Calculated properties

| Compound | Space group | Case | measured | Method | Remark | Result |
|---|---|---|---|---|---|---|
| AgAl3As2Se2 | P-4m2 | - | - | DFT (r2SCAN) | - | volume per atom 23.8 A^3/atom |
| MgNi2O3 | C2/m | - | - | hybrid DFT (HSE06) | - | net magnetization 0.00 μB/atom |
| FrLi3S2 | No. 164 | - | - | r²SCAN+SOC | - | E_f -1.17 eV per atom |
| TaTi2Ni6Al3 | Immm | - | - | DFT (PBEsol) | - | E_f -0.58 eV per atom |
| CaCdCu4O6 | Pmm2 | -3% biaxial strain in the (100) plane | - | DFT (r2SCAN) | - | frequency of the lowest Γ-point optical mode (negative values denote imaginary frequencies) 85.17 cm^-1 |
| ScZnIn2 | No. 123 | - | - | DFT (r2SCAN) | - | frequency of the lowest Γ-point optical mode (negative values denote imaginary frequencies) 88.48 cm^-1 |
| ZnAu | No. 164 | 3/3 SL | - | r²SCAN-L | - | density of states within about 0.4 eV of the Fermi energy 0.304 states/eV per atom |
| aluminum arsenate | No. 82 | (001) plane strained biaxially by +2% | - | hybrid DFT (HSE06) | - | calculated E_g (direct) 6.446 eV; E_strain 1.063 meV per atom; mean in-plane stress (negative in compression) 0.694 GPa |
| Zn4SSe2Te | No. 121 | under uniaxial strain of -1% in the [001] direction | - | DFT (PBEsol) | - | frequency of the lowest Γ-point optical mode (negative values denote imaginary frequencies) 66.24 cm^-1 |
| KZnP | No. 194 | - | - | TM | - | E_f -0.41 eV per atom |
| Rb2BiSbO4 | No. 5 | - | - | DFT (r2SCAN) | - | frequency of the lowest Γ-point optical mode (negative values denote imaginary frequencies) 56.71 cm^-1; average high-frequency dielectric constant 3.577; directionally averaged long-wavelength refractive index 1.891 |
| TiCuAl2 | No. 123 | - | - | PET-OMat-S (machine-learned potential) | - | bulk modulus B 114 GPa |
| KHg2InSe4 | I222 | - | - | PET-MAD-S 1.6+D3(BJ) (machine-learned potential) | - | bulk modulus B 22 GPa |
| CsRb3I8 | No. 8 | - | - | DFT (r2SCAN) | - | volume per atom 53.6 A^3/atom |
| In5GaSe3S3 | P3m1 | +0.75% biaxial strain in the (0001) plane | - | B1WC | - | calculated E_g (direct) 1.238 eV |
| Cu4SnP10 | No. 160 | - | - | PET-OMat-S (machine-learned potential) | - | E_f -0.14 eV per atom |
| CsCl2 | No. 139 | uniaxial ε_[100] = -1.5%, ε_⊥ = 0 | - | DFT (r2SCAN) | - | mean nearest-neighbour distance 2.788 Å; shortest Cl–neighbor distance in the first coordination shell 2.174 Å; d_max from Cl to its first coordination shell 2.753 Å |
| BaCa2PBi | No. 99 | - | - | PET-MAD-S 1.6 (machine-learned potential) | - | E_f -1.18 eV per atom |
| Rb2SrPb2Se4 | C2/m | - | - | DFT (r2SCAN) | - | electron band mass 0.35 m₀ |
| Al6PAs5 | No. 21 | - | - | DFT (r2SCAN) | - | lattice constant a 5.644 Å; unit-cell parameter b 16.93 Å; unit-cell parameter c 5.644 Å; D_calc 3.494 g/cm³; mean nearest-neighbour distance 2.428 Å |
| rock-salt ScSe | Fm-3m | - | - | MS-PBEl | - | density of states within about 0.2 eV of the Fermi energy 0.608 states/eV per atom; mean Fermi speed 6.680 10⁵ m/s; energy difference ΔE with respect to the P63/mmc phase 38.22 meV per atom |
| 3R-copper indium oxide | - | +1.2% [11-20]/[1-100] shear strain | - | HISS | - | calculated band gap 2.67 eV |
| GaAl6P4As3 | R3m | - | - | DFT (PBEsol) | - | polycrystalline shear wave velocity 3.685 km/s; Debye temperature (elastic) 439.6 K |
| PbSnSe2 | No. 123 | (001) plane strained biaxially by +1.6% | - | BEEF-vdW | - | E_strain 5.162 meV per atom; mean in-plane stress (negative in compression) 1.681 GPa |
| aluminum antimonide | No. 194 | (0001) plane strained biaxially by -1% | unstrained AlSb (F-43m): density 4.26 g/cm³ (300 K) | DFT (PBEsol) | - | lattice constant a 4.029 Å; unit-cell parameter c 6.518 Å; D_calc 5.390 g/cm³; mean nearest-neighbour distance 2.840 Å; shortest Sb–neighbor distance in the first coordination shell 2.840 Å; d_max from Sb to its first coordination shell 2.840 Å |
| MgAs3P | Pc | - | - | BEEF-vdW | - | polycrystalline shear wave velocity 2.659 km/s; Debye temperature (elastic) 307.4 K |
| NaCd2InSe4 | No. 121 | - | - | DFT (r2SCAN) | - | ε_s 8.9 |
| Zr3PtSe8 | No. 164 | at a pressure of 3 GPa | - | r²SCAN+rVV10 | - | density of states within about 0.4 eV of the Fermi energy 0.152 states/eV per atom |
| Ga4Se3S5 | No. 1 | biaxially strained by +2.4% in the (001) plane, cell otherwise fixed | - | DFT (PBEsol) | - | E_strain 5.679 meV per atom; mean in-plane stress (negative in compression) 1.556 GPa |
| In4Te2SeS | No. 160 | - | - | N12 | doubtful: it includes the strain energy of another functional's geometry | E_f -0.31 eV per atom |
| AgTlS2 | No. 115 | - | - | CAM-B3LYP | - | volume per atom 25.9 A^3/atom |
| MgZr3N | No. 47 | uniaxial ε_[100] = -3.6%, ε_⊥ = 0 | - | hybrid DFT (HSE06) | - | frequency of the lowest Γ-point optical mode (negative values denote imaginary frequencies) 140.5 cm^-1 |